We ran r2SCAN on a Zn atom (bonded to 4 O; 2.81 Å from the defect) at interstitial H (charge -1; as a hydroxyl; nearest metals Ga at 2.3 Å, Zn at 2.4 Å, Zn at 2.7 Å, Zn at 2.8 Å and In at 3.0 Å) in amorphous phase of In-Ga-Zn-O with 1:3:6 cation stoichiometry (remark: not checked against measurements; a learned potential made the glass; metals trap two of the electrons, and in HSE06 such forms are almost never as stable as charge +1; without the cell's charged background, about 0.2 eV higher per unit of positive charge; with the core hole its sign may differ) and found that its initial-state ΔBE(Zn 1s) vs. the Zn mean in the defect-free film is -0.24 eV and its defect-induced initial-state shift in the Zn 1s binding energy of the same atom is 0.61 eV.

When Hf-site La in ordered Hf$_{0.5}$Zr$_{0.5}$O$_{2}$ (space group Pc) (polar orthorhombic phase, Hf and Zr in alternate (001) planes, charge +1, spin 1, about C1 symmetry) is calculated with r²SCAN on HSE06 geometries (remark: a lower, rearranged state exists; the defect's images may have set the spin's place), the spin population summed over all Hf atoms is -0.04 electrons, the spin population summed over all La atoms is 0.04 electrons, the spin population summed over all O atoms is 2.02 electrons and the spin population summed over all Zr atoms is -0.02 electrons.

We ran ωB97M-V//ωB97X-D3(BJ) on the reactant complex of the gas-phase reaction Si(CH3)3(NHSi(CH3)3) + Si(OH)(NH2)3 → Si(CH3)3(OSi(NH2)3) + Si(CH3)3(NH2) (singlet; second reactant: a molecular model of a silanol on nitride; surface modeled: silicon nitride) (remark: not checked against measurements) and found that its relative enthalpy at 298 K (vs. separated reactants) is -33.8 kJ mol⁻¹.

We ran HSE06 on Mg on Hf's site in monoclinic HfO2 (space group P21/c) (charge -1, spin 1/2, about C1 symmetry, nucleus: O with 3 Hf at 2.03 to 2.16 Å, 2.82 Å from the atom with the most spin) (remark: this charge is never the stable one) and found that its isotropic ¹⁷O hyperfine constant A$_{iso}$ is -6.41 MHz, its axial component of the ¹⁷O hyperfine tensor, (A∥ − A$_{iso}$)/2 is -6.51 MHz, its ¹⁷O nuclear quadrupole coupling e²Qq/h is -1.04 MHz, its η$_{Q}$ is 0.57, its site spin magnetisation (Voronoi-cell integration) is 0.036 electrons and its N$_{s}$↑ − N$_{s}$↓ in the atom's PAW sphere is 0.001 electrons.

We ran LAK on r²SCAN geometries on an O atom (bonded to 2 Ga and 2 Zn; to 2 Ga and 1 Zn without the defect; 3.94 Å from the defect) at interstitial H (charge -1; as H on metal; nearest metals Zn at 1.6 Å, Zn at 1.9 Å, Zn at 2.6 Å, Zn at 2.8 Å and Zn at 2.9 Å) in amorphous phase of In-Ga-Zn-O with 1:1:4 cation stoichiometry (remark: such values missed their lab check; a learned potential made the glass; usually not the lowest form at this charge; includes a lasting rearrangement of the glass) and found that its oxygen-17 quadrupolar coupling C_Q is 4.48 MHz.

We ran r2SCAN on a vacancy on the Ge sublattice in alpha-quartz germania (charge state -2) and found that its Bader charge on a single O atom at 4.2 Å from the defect centre is -1.23 e, its ⟨q$_{Bader}$⟩ over 2 O atoms at 4.5 Å from the defect centre is -1.27 e, its Bader charge on a single O atom at 5.9 Å from the defect centre is -1.25 e and its Bader charge on a single O atom at 6.0 Å from the defect centre is -1.26 e.

We ran LAK with a full core hole on r²SCAN geometries on an O atom (neighbours Zn at 1.98 Å (which has 4 O), Zn at 2.09 Å (4 O), In at 2.13 Å (5 O), In at 2.14 Å (5 O)) in a-InZnO (In:Zn = 1:3) (lower-energy rearrangement of defect-free quenched sample 3, with a broadening of 1 eV, photon energies calibrated to the peak measured for ZnO) (remark: not checked against measurements; a learned potential made the glass) and found that its O K-edge absorption cross section at the 1st of 4 peaks is 0.73 Mb, its cross section at the 2nd of 4 maxima in the O K-edge NEXAFS is 0.90 Mb, its photoabsorption cross-section σ at the 3rd of 4 O K-edge peaks is 0.95 Mb and its absolute height of the 4th of 4 oxygen K-edge XAS peaks is 0.36 Mb.

We ran scalar-relativistic Hartree-Fock on a neutral He atom interacting with a neutral Pt atom in vacuum (lowest state found, E(AB) − E(A) − E(B)) (remark: not checked against measurements; lacks spin-orbit coupling, which matters here) and found that its V(r = 0.6 Å) is 142.5 eV, its V(r = 0.7 Å) is 82.09 eV, its V(r = 0.8 Å) is 48.57 eV, its V(r = 0.9 Å) is 29.07 eV, its V(r = 1 Å) is 17.47 eV and its V(r = 1.1 Å) is 10.57 eV.